DFT results

PBE0 predicts that ZnTlScO4 (R3m, no. 160) has a calculated band-gap energy of 2.84 eV.